trigonal Zn2MgP2 (P-3m1) / DD-r2SCANH with spin-orbit coupling / excess of the least direct gap over the band gap by DD-r2SCANH: 0.83 eV
trigonal Th4Ca2P5 (P-3m1), (0001) facet / PET-MAD, on structures that it relaxed and DFT didn't (remark: on (0001), next to Ca) / energy of H2O's fragments side by side by a learned potential, which relaxed the structures: -3.12 eV